At the PBE level, CrAgS$_2$ [C2/m] (+2.4% biaxial strain in the (001) plane) shows a net spin moment of 0.00 Bohr magnetons per atom.